DFT results

- Co2Sn5 (C2/c, #15): r2SCAN optical absorption per unit volume of a small spherical particle in water between 400 and 700 nm 8.1 μm²/μm³, optical absorption per unit volume of a small spherical particle in water between 700 and 1350 nm 3.9 μm²/μm³